DFT results

Within HISS, a (010)-oriented surface of monoclinic Sr3In4Al2 in C2/m, #12 (4.9 Å film) is found to have a workfunction of 2.89 eV.
Within HSE06, a thin (100)-oriented layer of Au8Ag3 (about 13 Å thick ({510} on the underlying cubic axes), with Hg for the outermost Au) is found to have a density of states within about 0.2 eV of the Fermi energy of 0.211 states/eV per atom.
Within r2SCAN, hexagonal lanthanum scandium oxide in P-6m2, #187 is found to have a conduction-band effective mass of 0.56 mₑ.
Within MACE-MPA-0 (machine-learned potential), a neutral Ir interstitial in La2Ir4GeSi3 in P-4m2 (30-atom cell, from the pure elements) is found to have an energy of formation of 2.11 eV.
Within PET-MAD-S 1.6 (machine-learned potential), monoclinic Pt5Ge in C2/m, #12 is found to have a softest optical mode frequency at q = 0 (negative if unstable) of 45.85 cm^-1.
Within mBEEF, a neutral Ga vacancy (site 2 of 2) in Mg3Ga2SnO8 in Cm (28-atom cell) is found to have a net μ_spin per cell of 3 μ_B and a largest on-site spin moment of 0.674 μ_B.
A (110)-oriented surface of orthorhombic disodium peroxide in Cmce, #64 (8.6 Å film) was studied in N12-SX, where its calculated bandgap equals 3.06 eV.
Neutral V_Ni (6-fold site) in hexagonal CeNi4B in P6/mmm, #191 (36-atom cell, from the pure elements) was studied in MACE-MPA-0 (machine-learned potential), where its energy of formation equals 1.19 eV.
A (110)-oriented surface of tetragonal SrCa2Zn3 in P4/mmm, #123 (5.2 Å film) was studied in HSE06, where its workfunction equals 2.95 eV.
Within r2SCAN, Hf_Mg in wurtzite magnesium selenide in P6_3mc, #186 (1 in 24) is found to have a ΔE_sub of 3.17 eV.
Within HISS, a (100)-oriented surface of orthorhombic CoIn2 in Fddd, #70 (5.2 Å film) is found to have a calculated bandgap of 0.00 eV.
Within HSE06, Cr_V in tetragonal Nb7V in I4/mmm, #139 (1 in 4) is found to have a ΔE_sub of 1.23 eV.